Calculations on the gas-phase reaction Ni(CH2CHCH2)2 → NiH(CH2CHCH2) + CH2CCH2 with r²SCAN-D4//PBE0-D3(BJ) (remark: not checked against measurements) yield a Δ_rH(298 K) of 316.9 kJ mol⁻¹.
With CCSD(T)//PBE0-D3(BJ), we obtain for the gas-phase reaction PhMe → cyclo[CCHCHCHCHCH] + CH3 (remark: not checked against measurements) a Δ_rH(298 K) of 428.2 kJ mol⁻¹.
With ωB97M(2)//PBE0-D3(BJ), we obtain for the gas-phase reaction Co(EtCp)2 → Co(EtCp) + EtCp (remark: not checked against measurements; far from the other functionals; a ground state's spin is unsure) a Δ_rH(298 K) of 467.6 kJ mol⁻¹.
Calculations on the gas-phase reaction Sn(iBu)Cl3 → SnHCl3 + Me2C=CH2 with ωB97M-V//PBE0-D3(BJ) (remark: not checked against measurements) yield a ΔH_rxn at 298 K of 116.9 kJ mol⁻¹, a ΔG_rxn at 298 K and 1 bar of 69 kJ mol⁻¹, a ΔG_rxn at 500 K and 1 bar of 33 kJ mol⁻¹ and a ΔG_rxn at 700 K and 1 bar of -3 kJ mol⁻¹.
Calculations on BCl3 + (CH3)2NNH2 → BCl2NHN(CH3)2 + HCl (gas-phase protonolysis) with ωB97M-V//ωB97X-D3(BJ) yield a Δ_rH(298 K) of -58.3 kJ mol⁻¹, a ΔG_rxn (100 °C, 1 bar) of -50.0 kJ mol⁻¹, a ΔG_rxn (200 °C, 1 bar) of -47.3 kJ mol⁻¹, a ΔG_rxn (300 °C, 1 bar) of -44.6 kJ mol⁻¹ and a ΔG_rxn (400 °C, 1 bar) of -41.9 kJ mol⁻¹.
Calculations on MoO2I2 + HI → MoO(OH)I3 (addition, gas phase) with PBE0-D3(BJ)//ωB97X-D3(BJ) (remark: not checked against measurements) yield a Δ_rH(298 K) of -7.8 kJ mol⁻¹.
Calculations on the gas-phase reaction SiF3(NEt2) → SiF3(NHEt) + C2H4 with CCSD(T)//PBE0-D3(BJ) (remark: not checked against measurements) yield a ΔH_rxn at 298 K of 70.1 kJ mol⁻¹.
With optB88-vdW//PBE0-D3(BJ), we obtain for the gas-phase reaction CH3C(CH2)NC(CH3)NCCH2 → CH3C(CH2)NCCH2 + CH2CNH (remark: not checked against measurements) a Δ_rH(298 K) of 114.1 kJ mol⁻¹.
Calculations on the gas-phase reaction W(NtBu)2(NMe2)2 + NH3 → W(NtBu)2(NH2)(NMe2) + HNMe2 with PBE0-D3(BJ) (remark: not checked against measurements) yield a ΔH_rxn at 298 K of 13.3 kJ mol⁻¹ and a reaction entropy at 298 K and 1 bar of 23 J/(mol K).
With CCSD(T)//PBE0-D3(BJ), we obtain for the gas-phase reaction SiMe3Cl + HF → SiMe3F + HCl a ΔH_rxn at 298 K of -40.6 kJ mol⁻¹.
Calculations on the gas-phase silylation GeCl4 + SiH2Cl2 → GeCl3SiHCl2 + HCl with CCSD(T)//ωB97X-D3(BJ) (remark: not checked against measurements) yield a Δ_rH(298 K) of 44.8 kJ mol⁻¹.
Calculations on the gas-phase reaction CH3NC(CH3)NCH2 → CH3CNCH3 + CH2N with ωB97M(2)//PBE0-D3(BJ) (remark: not checked against measurements) yield a Δ_rH(298 K) of 315.8 kJ mol⁻¹.